Calculated properties

According to DFT-r2SCAN, a Ga vacancy near the Al₂O₃/GaN(0001) interface (0.8 Å deep in GaN, interface 1, Ga-face (0001) GaN/Al₂O₃) (remark: one site in one model; one charge is only metastable; the defect moves or rebonds away from this site; includes a wider rearrangement of the stack; the same calculation in HSE06 missed its lab check) has a transition level above valence band of GaN (+4/+3) of -0.35 eV. At the DFT-r2SCAN level, a near-interface V_N–F defect in the Al₂SiO₅/GaN(0001) stack (0.8 Å deep in GaN, interface 2, N-face (000-1) GaN/Al₂SiO₅) (remark: one site in one model; a metastable level in HSE06; includes a wider rearrangement of the stack; its depth differs with its charge; the same calculation in HSE06 missed its lab check) shows a transition level above valence band of GaN (+1/0) of 1.09 eV. According to DFT-HSE06, missing N atom near the interface of a HfO₂ film on GaN(0001) (1.5 Å deep in GaN, interface 1, Ga-face (0001) GaN/HfO₂) (remark: one site in one model; the defect moves or rebonds away from this site; includes a wider rearrangement of the stack; this method missed its lab check) has a transition level above valence band of GaN (+3/+1) of 1.68 eV. According to HISS, a dangling bond on a Ga atom bonded to three N, with F added, near the interface of Si₃N₄ on the polar orientations of GaN (0.6 Å deep in GaN, interface 1, Ga-face (0001) GaN/Si₃N₄) (remark: one site in one model; a metastable level in HSE06; the glass itself may hold the carrier; a lower structure may be missing; the passivant also bonds to other atoms; involves a charge at which the stack's own anions bond to each other; the carrier is trapped on other atoms nearby; the same calculation in HSE06 missed its lab check) has a transition level above valence band of GaN (+2/0) of 0.96 eV. According to DFT-r2SCAN, Si on Ga's site with added H near the interface of pseudomorphic Al0.25Ga0.75N on GaN(0001) (3.6 Å deep in GaN, interface 1, Ga-face (0001) GaN/Al₀.₂₅Ga₀.₇₅N) (remark: one site in one model; a metastable level in HSE06; the passivant doesn't stay bonded at the defect; the same calculation in HSE06 missed its lab check) has a transition level above valence band of GaN (+1/0) of 0.79 eV. According to DFT-r2SCAN, an O vacancy close to the SiO₂/GaN interface for the two polar orientations of GaN (amorphous SiO₂ on GaN(000-1) (N face), interface no. 2, 1.4 Å from the interface into the SiO₂) (remark: one site in one model; includes a wider rearrangement of the stack; the same calculation in HSE06 missed its lab check) has a transition level above valence band of GaN (+2/0) of 1.90 eV.